Within HSE, Mn3FeGaS6 (P6_3) is found to have a calculated least direct gap of 2.08 eV and a density of 3.16 g/cm³.